Computed values

Cr substituting for Ge in alpha-GeTe (R3m) (6.25% Cr) was studied in DFT-HSE06, where its theoretical widest gap near the Fermi level equals 0.242 eV, its theoretical gap between filled and empty levels equals 0.000 eV, its net spin moment of the cell equals 4 μB and its largest spin moment on one atom equals 3.913 μB. Experiment gives undoped GeTe (R3m) an optical gap of 0.5 eV.
Within r²SCAN+SOC, an Ag_{Mg} center in MgRhZn (I4mm, no. 107) (1 of 9 replaced) (remark: doubtful) is found to have a substitution energy of 0.7 eV.
In5AlAs4Sb2 (P1, no. 1) was studied in DFT-r2SCAN, where its lattice constant a equals 4.372 Å, its lattice constant b equals 7.185 Å and its lattice constant c equals 11.53 Å.
A Cd_{Hf} center in 1T-hafnium(IV) telluride (P-3m1, no. 164) (1 of 9 replaced) was studied in HISS, where its density of states within about 0.4 eV of the Fermi level equals 0.238 states/eV per atom.
TiNiAl6 (C2) was studied in DFT-PBEsol, where its formation energy equals -0.3 eV/atom.
A (100)-oriented surface of ScNiP (Pnma, no. 62) (9.4 Å thick layer) was studied in DFT-r2SCAN, where its density of states within about 0.2 eV of the Fermi level equals 0.539 states/eV per atom.
Within DFT-r2SCAN, MnPt3O6 (Cmmm, no. 65) (remark: not the ground state) is found to have a largest spin moment on one atom of 4.397 μB.
A (110)-oriented surface of NbW2Mo (F-43m, no. 216) (6.7 Å thick layer) was studied in TASK, where its theoretical band gap equals 0.0 eV.